Simulation summary

V_O near the a-HfO<sub>2</sub>/a-Al<sub>2</sub>O<sub>3</sub> interface, 1.9 Å into the amorphous HfO2 from interface 1, total charge +2, reaction: H in the O vacancy + H on a nearby anion → the vacancy + H2 by r2SCAN + transition-state theory with a kT/h prefactor (remark: one path at one site in one model; the reactants have a lower arrangement; not checked against measurements) → log10 of the zero-point-corrected forward rate per second (at 125 °C) 6.9, log10 of the zero-point-corrected forward rate per second (at 400 °C) 9.6
three-coordinated Si dangling-bond site (all three neighbours Si) near the interface of HfO<sub>2</sub>/SiO<sub>2</sub> on a Si(001) substrate, 0.6 Å into the Si from interface 4, the lower (001) face of Si against SiO2, total charge 0, reaction: Si• + H2 → Si-H + H by HSE06 + transition-state theory with a kT/h prefactor (remark: one path at one site in one model; the released atom ends up bonded, not free; an end point may not be fully relaxed; more than one step, with one saddle converged; this method missed its lab check) → log10 of the zero-point-corrected forward rate per second (at 125 °C) 1.8, log10 of the zero-point-corrected forward rate per second (at 400 °C) 6.6